crystal	space group	method	result
Cr3Co	Pmmm	HSE06 hybrid DFT	D(E) averaged from about 0.2 eV below to about 0.2 eV above EF 0.584 states/eV per atom; mean Fermi speed 5.073 10⁵ m/s
CuNi2Sn	I-4m2, no. 119	BLYP	calculated bandgap 0.00 eV